First-principles data

Compound  System  Method  Remark  Result
Si(111), with one H on each top Si atom  etch step (*Si)GeF3 + HF(g) → *SiH + GeF4(g) (HF breaking the last Ge-Si back bond), 1.15 nm² cell  RPBE//r2SCAN+rVV10  not checked against measurements  adsorption energy before reaction (negative if bound) -0.12 eV; reaction energy (from the separated reactants to the separated products) 0.16 eV; reaction energy (from the separated reactants to the adsorbed products, before desorption) 0.29 eV; desorption energy of the gaseous product -0.12 eV
α-cristobalite SiO2(101) surface with a coverage of 4.9 F/nm²  etch step (*O)3SiF + H(g) → (*O)2SiHF + *O• (H• breaking the Si-O back bond, from the Si side), 1.63 nm² surface cell  r2SCAN+rVV10  not checked against measurements  adsorption energy before reaction (negative if bound) -0.05 eV; reaction energy (from the separated reactants to the product) 1.72 eV